Within hybrid DFT (HSE06), the (120) surface of SnO (space group Pmn21) (ending in O over Sn, from the bulk band edges) is found to have an electron affinity of 3.2 eV. In the lab, SnO (P4/nmm) shows an electron affinity of 3.8 eV (printed film about 4 nm thick, UPS).
The (001) face of magnesium molybdenum oxide MgMo2O7 (space group P21/c, monoclinic) (outermost layer O, subsurface O and MgO2, from the bulk band edges) was studied in hybrid DFT (HSE06), where its electron affinity equals 3.5 eV.
The (100) surface of defect chalcopyrite HgGa2S4 (space group I-4) (ending in half a plane of S over half a plane of S and HgGa2, from the bulk band edges) was studied in hybrid DFT (HSE06), where its electron affinity equals 4.9 eV.
Within hybrid DFT (HSE06), the (133) face of SeS (space group Fddd, orthorhombic) (outermost layer SeS, subsurface SeS and SeS, from the bulk band edges) is found to have an electron affinity of 3.6 eV.
The (100) face of mercury zinc sulfide HgZn3S4 (space group Pmn21, orthorhombic) (outermost layer HgZnS2, subsurface S, from the bulk band edges) was studied in DFT (r2SCAN), where its electron affinity equals 4.3 eV.
Within r²SCAN+rVV10, the (100) face of indium aluminum antimonide In3AlSb4 (space group P-43m, cubic) (outermost layer a half layer of In, subsurface 2 Sb, from the bulk band edges) is found to have an electron affinity of 4.0 eV.
The (001) face of lanthanum erbium sulfide LaErS3 (space group P21/m, monoclinic) (outermost layer La, subsurface S, from the bulk band edges) was studied in hybrid DFT (HSE06) (remark: 4f levels left out), where its electron affinity equals 3.6 eV.
The (11-20) face of phenacite-type Li2MoO4 (outermost layer O, subsurface 2 O, from the bulk band edges) was studied in DFT (r2SCAN), where its electron affinity equals 3.8 eV.
Within r²SCAN+U+rVV10, the (100) face of cesium titanium chloride CsTi2Cl7 (space group P21/m, monoclinic) (outermost layer Cs, subsurface Cl, from the bulk band edges) is found to have an electron affinity of 3.7 eV.
The (001) face of RbNaLi6Si2O8 (space group C2/m, monoclinic) (outermost layer Rb, subsurface 2 O, from the bulk band edges) was studied in hybrid DFT (HSE06), where its electron affinity equals -1.7 eV.
Within hybrid DFT (HSE06), the (100) face of B-V2O5 (space group C2/c, monoclinic) (outermost layer O, subsurface V, from the bulk band edges) is found to have an electron affinity of 7.1 eV. In experiments on V2O5 (Pmmn), the electron affinity is 6.46 eV.
The (110) face of silver copper tantalum telluride Ag2CuTaTe4 (space group P-42m, tetragonal) (outermost layer a half layer of Ag2Te2, subsurface CuTaTe2, from the bulk band edges) was studied in r²SCAN+rVV10, where its electron affinity equals 3.1 eV.
The (11-20) surface of Ba4Cr2US9 (space group P321) (ending in 3 Ba over Ba2S5, from the bulk band edges) was studied in r²SCAN+rVV10, where its electron affinity equals 2.8 eV.
The (01-11) face of lanthanum titanium sulfide La6Ti3S14 (space group P3, trigonal) (outermost layer LaS, subsurface LaS and S, from the bulk band edges) was studied in DFT (r2SCAN), where its electron affinity equals 2.5 eV.
The (11-20) face of silver cobalt fluoride AgCoF3 (space group R-3c, rhombohedral) (outermost layer 2 F, subsurface F, from the bulk band edges) was studied in hybrid DFT (HSE06), where its electron affinity equals 4.0 eV.
Within DFT (r2SCAN), the (010) face of barium copper oxide BaCuO2 (space group Cmcm, orthorhombic) (outermost layer O, subsurface Ba, from the bulk band edges) is found to have an electron affinity of 1.6 eV.